crystal & space group & case & functional & remark & result \\
\hline
step acac + O → CH$_{3}$C(O)CHC(CH$_{2}$)O + OH with all species adsorbed on ruthenium (0001) & - & acac: acetylacetonate & r²SCAN+rVV10//rev-vdW-DF2 & not checked against measurements & reaction energy (each species adsorbed separately) 0.09 eV \\
bare (110) face of molybdenum & - & bis(ethylbenzene)molybdenum adsorbed on a full inhibitor layer of trimethoxy(propyl)silane (bound by Si(nPr)(OMe)3 → SiC5H13O2* + CH2O* + ½ H2; 2.0 per nm²), 1.54 nm² cell & optB88-vdW//r²SCAN+rVV10 & not checked against measurements & molecular adsorption energy (negative if bound) -1.10 eV \\
addition reaction RuO$_{4}$ + HI → RuO$_{3}$(OH)I in the gas phase & - & - & PBE0-D3(BJ)//ωB97X-D3(BJ) & not checked against measurements; a species has a lower, rearranged form & reaction enthalpy at 298 K 55.7 kJ/mol \\
diamond-cubic Ge & Fd-3m & Cd on Ge's site, at the measured lattice, charge -2 & DFT-r2SCAN & - & Bader charge of Ge (mean over 4 atoms 2.5 Å from the defect's centre) -0.07 e; Bader charge of Ge (mean over 12 atoms 4.0 Å from the defect's centre) 0.00 e \\
isolated neutral Ni–As atom pair & - & lowest electronic state found, relative to the separate atoms & scalar-relativistic r²SCAN & not checked against measurements & interaction energy (2 Å apart) -2.227 eV \\
gaseous molybdenum hexafluoride (MoF6) & - & Mo atom (bonded to 6 F), isolated molecule & PBEsol ΔSCF on r²SCAN+rVV10 geometries & its lab check passed, but lacked some of these elements; its calibration, in a metal, may not carry over; functionals disagree widely; less sure for a transition metal in a compound & core-level Mo 3d5/2 binding energy (from the vacuum level, calibrated to one measured line) 242.91 eV \\
antipolar o-phase of ZrO$_{2}$ with space group P 2_1/b 2_1/c 2_1/a (Pbca) & - & clamped to the polar phase's (111) plane at -2% biaxial strain, in its own lowest orientation & DFT-PBEsol & not checked against measurements & shortest edge of the pseudocubic cell 4.994 Å; middle edge of the pseudocubic cell 5.037 Å; longest edge of the pseudocubic cell 5.210 Å \\
bare (110) face of tungsten & - & bis(tert-butylimido)bis(dimethylamido)molybdenum adsorbed on a full inhibitor layer of butylphosphonic acid (bound by BuPO3H2 → PC4H10O3* + ½ H2; 5.4 per nm²), 1.48 nm² cell & r²SCAN+rVV10 & not checked against measurements; the reference layer relaxed to a lower form & molecular adsorption energy (negative if bound) -0.72 eV \\